First-principles data

compound, space group, method, maximum magnetic moment on an individual atom [μ_B], saturation magnetic polarisation Js [T], modulus of the electron spin polarization P(EF) [%], E(lowest non-FM order) − E(FM) [meV per magnetic atom]
TiMnGa2, I4/mmm, r²SCAN, 3.36, 0.00, 0.00, -123